Computed values

Q: What does SOGGA give for Ga5Al3As2Sb6 (Pm)?
A: The calculated HOMO-LUMO energy gap ΔEHL is 0.000 eV.

Q: What does r²SCAN give for rhombohedral ordered GeHf₀.₅Ti₀.₅O₃ (R3m)?
A: The hole conductivity effective mass (directional harmonic mean) is 1.630 m0.

Task: estimate the HSEsol result for an Au-for-Ir substitution in monoclinic IrRuY₄ (C2/c) (substituted fraction x = 1/4).
Answer: mean density of states in a window of roughly ±0.4 eV centred on EF 0.668 states/eV per atom

Task: estimate the r²SCAN result for Ru substituting for Ir in SrLaIr2Ga2 (P-3m1) (1 in 8).
Answer: mean density of states in a window of roughly ±0.4 eV centred on EF 0.554 states/eV per atom